Calculated properties

θ-Al2O3 (C2/m), neutral Al vacancy (6-fold site), 30-atom cell, O-rich by SCAN (remark: doubtful: it includes the strain energy of another functional's geometry) → ΔE$_{f}$ 4.80 eV
CuBiSCl2 (Cmcm), neutral Bi interstitial, 30-atom cell, from the pure elements by PBE+D3(BJ) → ΔE$_{f}$ 3.21 eV
willemite-II Si$_{3}$N$_{4}$ (I$\bar{4}$3d), neutral antisite Si on the N sublattice (Si$_\text{N}$), N-rich limit, 28-atom supercell by PET-OMat-S (machine-learned potential) → ΔE$_{f}$ 9.11 eV
indium iron oxide (InFe$_{3}$O$_{6}$) (R3), neutral Fe vacancy (V$_\text{Fe}$) (site 2 of 3), 40-atom supercell, referenced to the pure elements by DFT (PBEsol) → ΔE$_{f}$ 1.67 eV
Al3AsSb2 (P-4m2), neutral Al interstitial, 24-atom cell, from the pure elements by MACE-MPA-0 (machine-learned potential) → ΔE$_{f}$ 1.59 eV
SrZn2Sb2 (P-3m1), neutral Sb vacancy, 30-atom cell, from the pure elements by PET-OMAD-S (machine-learned potential) → ΔE$_{f}$ 2.18 eV
mercury zinc selenide (Hg$_{4}$ZnSe$_{5}$) (Cm), neutral Se vacancy (V$_\text{Se}$) (site 3 of 5), 30-atom supercell, referenced to the pure elements by WC (remark: doubtful: it includes the strain energy of another functional's geometry) → ΔE$_{f}$ 2.33 eV
CuPt-type GaInAs$_{2}$, neutral antisite As on the Ga sublattice (As$_\text{Ga}$), 28-atom supercell, referenced to the pure elements by DFT (PBEsol) (remark: doubtful) → ΔE$_{f}$ 1.55 eV
V3Co (Pm-3n), neutral Co vacancy, 32-atom cell, Co-rich by DFT (PBE) (remark: doubtful: it includes the strain energy of another functional's geometry) → ΔE$_{f}$ 3.54 eV
CuAu-ordered GaInSb$_{2}$, neutral antisite In on the Ga sublattice (In$_\text{Ga}$), 32-atom supercell, referenced to the pure elements by PET-OMAD-S (machine-learned potential) → ΔE$_{f}$ 0.07 eV
Si-I, neutral H at an interstitial site (H$_\text{i}$), 32-atom supercell, referenced to the pure elements by MACE-MPA-0 (machine-learned potential) → ΔE$_{f}$ 1.18 eV
tin germanide (SnGe$_{2}$) (P3m1), neutral H at an interstitial site (H$_\text{i}$), Ge-rich limit, 24-atom supercell by TPSS (remark: doubtful: it includes the strain energy of another functional's geometry) → ΔE$_{f}$ 1.39 eV
zirconium tantalum carbide (ZrTaC$_{2}$) (Pmm2), neutral antisite Ta on the Zr sublattice (Ta$_\text{Zr}$) (site 1 of 3), 24-atom supercell, referenced to the pure elements by PET-OMAD-S (machine-learned potential) → ΔE$_{f}$ 0.63 eV
GaAl4As5 (Cm), neutral H interstitial, 30-atom cell, from the pure elements by r2SCAN meta-GGA (remark: doubtful: it includes the strain energy of another functional's geometry) → ΔE$_{f}$ 1.82 eV
monoclinic ZrO2 (P21/c), neutral H interstitial, 24-atom cell, Zr-rich by SevenNet-l3i5 (machine-learned potential) → ΔE$_{f}$ 1.47 eV
Sn$_{2}$WHfSi$_{4}$O$_{16}$ (P$\bar{4}$m2), neutral antisite W on the Si sublattice (W$_\text{Si}$) (site 2 of 3), 24-atom supercell, referenced to the pure elements by PET-OMAD-S (machine-learned potential) → ΔE$_{f}$ 5.22 eV
NbTaCN (R3m), neutral Nb vacancy (V$_\text{Nb}$), 28-atom supercell, referenced to the pure elements by DFT (PBE) → ΔE$_{f}$ 1.92 eV
scandium gallium aluminum nitride (ScGa$_{2}$AlN$_{4}$) (P$\bar{4}$2m), neutral Al vacancy (V$_\text{Al}$), 32-atom supercell, referenced to the pure elements by MACE-MPA-0+D3(BJ) (machine-learned potential) → ΔE$_{f}$ 7.44 eV
Nb2S3Se (P3m1), neutral Se vacancy (site 2 of 2), 36-atom cell, from the pure elements by r2SCAN+D3(BJ) → ΔE$_{f}$ 2.14 eV
Ru$_{3}$RhAl$_{4}$ intermetallic (Im$\bar{3}$m), neutral antisite Al on the Rh sublattice (Al$_\text{Rh}$), 32-atom supercell, referenced to the pure elements by vdW-DF-cx (remark: doubtful: it includes the strain energy of another functional's geometry) → ΔE$_{f}$ 1.15 eV
Zn$_{2}$GeSiN$_{4}$ (Pc), neutral antisite Si on the Ge sublattice (Si$_\text{Ge}$), 32-atom supercell, referenced to the pure elements by revPBE+D3 (remark: doubtful: it includes the strain energy of another functional's geometry) → ΔE$_{f}$ -2.36 eV
Cd5ZnSSe5 (Pm), neutral Zn-on-Cd antisite (site 5 of 5), 24-atom cell, from the pure elements by MACE-MPA-0+D3(BJ) (machine-learned potential) → ΔE$_{f}$ -0.19 eV
MgCd2Zn3O6 (Cm), neutral Cd vacancy (site 1 of 2), 36-atom cell, from the pure elements by r2SCAN meta-GGA → ΔE$_{f}$ 5.31 eV
MoWSe$_{2}$Te$_{2}$ (P$\bar{6}$m2), neutral W vacancy (V$_\text{W}$), 24-atom supercell, referenced to the pure elements by DFT (PBE) (remark: doubtful: it includes the strain energy of another functional's geometry) → ΔE$_{f}$ 4.30 eV